Computed values

| compound | symmetry | system | theory | remark | result |
|---|---|---|---|---|---|
| hexagonal lanthanum oxide | - | Bi_La center, spin state with total moment 0 μB for defect charge 0 and 1 μB for defect charge -1, metastable form of the defect at charge 0 | DD-r2SCAN | one charge is never the lowest (negative U) | mass-weighted displacement ΔQ between the charge states (0/-1) 5.10 amu^½ Å; largest displacement of an atom between the charge states (0/-1) 0.31 Å |
| the aqueous cleavage of the Zn-O bond of Zn(OH)(H2O)2-OZn(OH)(H2O)2 (a cluster model of an oxide of In, Ga, Zn or Sn, such as IGZO or ITO) by HF with H3O⁺ | - | 3 further explicit waters, etchant at 1 mol/L, its parts already together, a path on which the metal first binds the new group | LC-ωPBE-D3(BJ)/SMD//B3LYP-D4 | this method missed its lab check; the metal has fewer neighbors than in many solids, so may react far more easily than its film; the metal may hold too few waters; ωB97M-V's barriers on metals are below measured ones; forms with a further bridge, which can be much lower, were left out | Gibbs energy barrier at 25 °C (largest rise from the reactants or any minimum reached first) 36.9 kJ/mol; log10 of the Eyring rate per bond in s⁻¹ (25 °C, 1 mol/L of preassociated etchant) 6.3 |
| baddeleyite (zirconia) | - | Hf_Zr–F_O center, charge 0, spin 1/2, on the O site with 3 Zr at a mean 2.09 Å, about C1 symmetry, nucleus: Zr with 7 O at 2.09 to 2.28 Å, 3.37 Å from the atom with the most spin | HSE06 hybrid DFT | hardly checked against measurements for such a metal; the orbital term is left out, and may be large; the isotropic part lacks core polarization | axial ⁹¹Zr hyperfine coupling b (A∥ = a + 2b) -4.38 MHz |
| o-hafnium oxide | Pca2_1 | N_O–Mg_Hf center, charge +2, spin 1/2, on the O site with 3 Hf at a mean 2.10 Å, about C1 symmetry, nucleus: O with 4 Hf at 2.10 to 2.34 Å, 3.63 Å from the atom with the most spin | DD-PBE0 on HSE06 geometries | the electron may be partly the host's own | isotropic ¹⁷O hyperfine coupling a -2.85 MHz; axial ¹⁷O hyperfine coupling b (A∥ = a + 2b) -1.44 MHz; quadrupole coupling eQVzz/h of ¹⁷O 0.97 MHz; net spin on the atom (in its Voronoi cell) 0.008 electrons |
| an N vacancy with added F near the interface of Al2SiO5 on GaN(0001) | - | 0.8 Å into the GaN from interface 2, the N face, (000-1), of GaN against Al2SiO5 | HSE06 hybrid DFT | one site in one model; its depth differs with its charge | net spin moment (charge state 0) 0.00 μB; length of the F atom's shortest bond, to Al (charge state 0) 1.853 Å; intrinsic atomic orbital (IAO) charge of the F atom (charge state 0) -0.50 e |
| diamond-cubic Ge | Fd-3m | N on Ge's site next to a vacancy of Ge, at the measured lattice, charge 0, spin 1/2, about Cs symmetry, nucleus: Ge with 3 Ge at 2.45 to 2.47 Å, with the most spin | HSE06 hybrid DFT | probably depends on the cell's size; sensitive to the k-mesh; rough, as it's sensitive to the k-mesh; the isotropic part lacks core polarization | isotropic ⁷³Ge hyperfine coupling a -172 MHz; axial ⁷³Ge hyperfine coupling b (A∥ = a + 2b) -16.5 MHz |
| gaseous Y(NHMe)3 | - | name: tris(methylamido)yttrium | binary-encounter-Bethe (BEB) theory on G0W0 levels//ωB97X-D3(BJ) | not checked against measurements | electron-impact ionization rate coefficient (Maxwellian electrons, kT = 2 eV) 1.3e-15 m³/s; electron-impact ionization rate coefficient (Maxwellian electrons, kT = 3 eV) 7.8e-15 m³/s; electron-impact ionization rate coefficient (Maxwellian electrons, kT = 5 eV) 4.1e-14 m³/s; electron-impact ionization rate coefficient (Maxwellian electrons, kT = 10 eV) 1.8e-13 m³/s |
| Mo(C6H6)2/SiH2I2 thermal ALD process for MoSi2 on Si-terminated hexagonal MoSi2(10-11) | - | doses: 10 Pa for 2 s then 100 Pa for 10 s, with 5 s purges | a mean-field microkinetic model on rev-vdW-DF2 (worse than guessing on published processes) | this model missed its lab check; the model has no sink for the precursor's carbon, so any that stays limits growth; some by-products' volatility is assumed; saturation is unsure, as dense layers rebuild the surface; no growth of MoSi2, with solid SiC favoured; that may be false, as this functional puts deposition too far uphill | net Mo growth per cycle (400 °C) 0.00 atoms/nm²; net Si growth per cycle (400 °C) 0.00 atoms/nm² |
| short-circuited TaN(111)/Pca2_1-Hf0.5Zr0.5O2(001)/TaN(111) heterostructure with each electrode terminated by its Ta plane | - | 8 cation planes thick, ordered alloy, rock-salt TaN strained to fit the film, abrupt single-domain model, polarization counted from cubic fluorite, with 1/2 O added for each outermost cation at its top interface, polarized away from the top interface, at the interface that the polarization points toward | r2SCAN+rVV10 | not checked against measurements; an electrode reconstructed | areal density of contacts from the film's Hf to the electrode's Ta 15.1 per nm²; shortest length of contacts from the film's Hf to the electrode's Ta 2.91 Å; mean length of contacts from the film's Hf to the electrode's Ta 3.35 Å |
| Al(CH3)3 adsorbed on Al-terminated RuAl(100) precovered with 1.9 dmbd per nm² | - | 1.61 nm² cell, dmbd: 2,3-dimethylbutadiene | RPBE//rev-vdW-DF2 | the same calculation in rev-vdW-DF2 missed its lab check on clean surfaces; the clean surface's cell may differ in width | change in adsorption energy from the clean surface (positive if weaker) 0.59 eV |
| adsorbed O2 on bare amorphous Al2O3 | - | undissociated, 0.90 molecules/nm² | rev-vdW-DF2//r2SCAN+rVV10 | not checked against measurements; one small patch, and a learned potential made the glass | adsorption energy (negative if bound) -0.22 eV |
| GaAl3P4 | P-43m | Ir on Ga's site, an ordered alloy | DD-RSH-CAM | - | emission width at 300 K (electron capture at charge +1) 0.28 eV |
| wurtzite aluminum nitride | P6_3mc | Ti_Al center, q = -1, S = 2/2, without phonon–carrier scattering, orientational average | HSE06 (partly with r2SCAN force constants) + T-matrix and Boltzmann transport | the same calculation in r2SCAN missed its lab check on dopants that give free carriers; the defect's scattering is probably a little low; leaves out scattering by the defect's spin or reorientation | lattice thermal conductivity at 300 K (1e17 defects/cm³) 339 W/(m K); lattice thermal conductivity at 300 K (1e18 defects/cm³) 330 W/(m K); lattice thermal conductivity at 300 K (1e19 defects/cm³) 278 W/(m K); lattice thermal conductivity at 300 K (1e20 defects/cm³) 153 W/(m K); lattice thermal conductivity at 300 K (1e21 defects/cm³) 55.3 W/(m K) |
| rhombohedral lanthanum aluminate | R-3c | vanadium-for-Al substitution, ground-state configuration in each charge state | DD-r2SCAN | not checked against measurements | transition level above valence band (+1/0) 3.03 eV |
| IrAl | Pm-3m | K migration by the vacancy mechanism, on Al's site, paired with a vacancy of Al | r2SCAN meta-GGA | not checked against measurements; the ideal crystal is unstable in this method; an upper bound; activation energies built on it missed their lab check | migration barrier (in all three dimensions) 2.23 eV; top of the highest hop in which the guest moves (above the lowest guest-vacancy pair) 1.22 eV |
| amorphous indium-zinc oxide (1:3 In:Zn) | - | O atom (bonded to 1 In and 3 Zn at 1.92 to 2.16 Å), quenched structure 6, no defects | HSE06 on r2SCAN geometries | such values missed their lab check; a learned potential made the glass; the sign means little, as η is near 1 | quadrupole coupling C_Q of ¹⁷O 2.68 MHz |
| freestanding (111)-oriented Hf0.5Zr0.5O2 thin film 6 cation layers thick, cut from the ferroelectric orthorhombic Pca2_1 phase | - | polar axis c, Hf and Zr in alternating planes, 1×2 cell, with 2 OH⁻ on the positive face and 2 H⁺ on the negative face, doped with 2 Y for Hf and 1 O vacancy per 91 Å² cell, dopants in the outermost cation layer at the negative face | PBEsol on r2SCAN+rVV10 geometries | not checked against measurements; includes a lasting rearrangement of the host; sensitive to the arrangement of H | change on doping in the vacuum-level step (polarization's positive face minus polarization's negative face) 0.49 eV |
| NbAl3 (niobium trialuminide) | I4/mmm | Ru_Al center, most stable of the symmetry-inequivalent sites, chemical-potential limits from the pure elements or the onset of spontaneous vacancies, other compounds neglected | optB86b-vdW on r2SCAN geometries | not checked against measurements | solution energy (Nb-rich, Ru from bulk Ru) 0.64 eV; solution energy (Al-rich, Ru from bulk Ru) 1.20 eV |
| zinc-blende gallium arsenide | - | Bi_Ga center, ground-state configuration in each charge state | HSE06 hybrid DFT | - | transition level above valence band (+1/0) 0.74 eV; pressure coefficient of the transition level's height above the valence band (+1/0) 12 meV/GPa; pressure coefficient of the transition level's depth below the conduction band (+1/0) 105 meV/GPa |
| 4H-SiC | P63mc | B on Si's site next to Ga on Si's site, in its lowest form at each charge | HSE06 hybrid DFT | not checked against measurements | lowest principal value of the elastic dipole (positive if it expands the crystal) (charge 0) -8.6 eV; middle principal value of the elastic dipole (positive if it expands the crystal) (charge 0) 1.0 eV; highest principal value of the elastic dipole (positive if it expands the crystal) (charge 0) 2.2 eV |
| aqueous cleavage of the Sn-O bond of Sn(OH)3-OGa(OH)2(H2O) (a cluster model of an oxide of In, Ga, Zn or Sn, such as IGZO or ITO) by water | - | 3 extra explicit H2O, pure water, hydrolysis reaction | B3LYP-D4/C-PCM | this method missed its lab check; the metal has fewer neighbors than in many solids, so may react far more easily than its film; the metal may hold too few waters; ωB97M-V's barriers on metals are below measured ones; forms with a further bridge, which can be much lower, were left out | Gibbs energy rise at 25 °C (between the two points that set ωB97M-V's barrier) 41.3 kJ/mol |
| elementary step Mo((CH3)3CN)2(N(CH3)2)2(ads) → Mo((CH3)3CN)2(CH3NCH2)(N(CH3)2)(ads) + H(ads) on CO-precovered Mo(110) (4.6 CO nm⁻²) | - | 1.75 nm² surface supercell | rev-vdW-DF2 | this method missed its lab check on clean surfaces' barriers; any barrier to entering the layer is left out | energy of the transition state relative to the gas-phase reactant -4.25 eV |
| interstitially incorporated K in amorphous Zr41Si11N48 | - | relaxed from the largest voids, site-averaged | PBEsol on r2SCAN geometries | the same calculation in r2SCAN missed its lab check; a learned potential made the glass; some hops end in hardly any well; other atoms move most in some hops; single hops understate the barrier to diffusion | barrier of the easiest single hop 2.55 eV; solution energy at the easiest hop's saddle (against bulk K) 3.17 eV |
| zircon (ZrSiO4) | - | F_i center | G0W0 from r2SCAN + r2SCAN relaxation energies | a lower state may be missing; the host's gap may be too narrow; the carriers probably lie mostly on the host's atoms; the guest may have taken a host atom's site; not converged with the cell's size; not checked against measurements | transition level above valence band (+1/-1) 2.15 eV |